First-principles data

1. CdMgS4Zn2 (I-42m): r²SCAN root-mean-square displacement of Mg along one axis at 0 K 0.058 angstrom, root-mean-square displacement of Cd along one axis at 0 K 0.045 angstrom, root-mean-square displacement of Zn along one axis at 0 K 0.048 angstrom, root-mean-square displacement of S along one axis at 0 K 0.051 angstrom
2. GaO5SbSr (C2/c), mobile electrons: r²SCAN + SOC S at carrier concentration 1e+18 cm⁻³ and T = 300 K -357 μV/K, S at carrier concentration 1e+19 cm⁻³ and T = 300 K -172 μV/K, S at carrier concentration 1e+20 cm⁻³ and T = 300 K -49 μV/K
3. Ca4S5Sn (I4), evaluated at temperature T = 300 K: r²SCAN κL 4.5 W/m·K, lattice thermal conductivity κ_pure of isotopically pure material 4.5 W/m·K, phonon thermal conductivity for a grain size of 100 nm 3.3 W/m·K, lattice thermal diffusivity 2.7 mm²/s, volumetric heat capacity at constant volume 1.64 MJ/(m³ K), heat-capacity-weighted anharmonic linewidth (% of frequency) 1.9
4. Ag3CuF8 (R-3m): r²SCAN average phonon frequency 230 1/cm, TD derived from the average phonon frequency 441 K, width of the largest phonon bandgap 24 1/cm, vibrational energy at 0 K 42.8 meV/atom, specific heat capacity at constant volume cV (T = 298 K) 0.492 kJ/(kg K)
5. MoW3 (P2/m): r²SCAN electron-phonon resistivity at 300 K 5.4 μΩ cm
6. AgCrTe2 (R3m): r²SCAN+rVV10 root-mean-square displacement of Ag along one axis at 298 K 0.174 angstrom, root-mean-square displacement of Cr along one axis at 298 K 0.098 angstrom, root-mean-square displacement of Te along one axis at 298 K 0.103 angstrom
7. NpI3 (Cmcm): r²SCAN+rVV10 theoretical smallest direct band-gap energy Eg,dir 1.62 eV, theoretical electronic band gap Eg with SOC included 1.35 eV
8. MoSe2Te2W (P3m1), evaluated at temperature T = 300 K: r²SCAN+rVV10 third-order force as a percentage of the second-order force for classical thermal displacements 13, four-phonon share of heat-carrying phonon scattering in per cent 2, tunnelling contribution as a percentage of thermal conductivity 0.00